Computed values

v2-sregTM run on cubic Rb2UBr6 (Fm-3m), under biaxial strain of +1.5% in the (001) plane (remark: doubtful) finished: DOS within ~0.2 eV of E_F = 1.025 states/eV per atom, spin polarization P close to the Fermi level = 100 %
GGA-PBEsol run on Ag2InGaS4 (I-42m) finished: ΔH_f = -0.46 eV atom⁻¹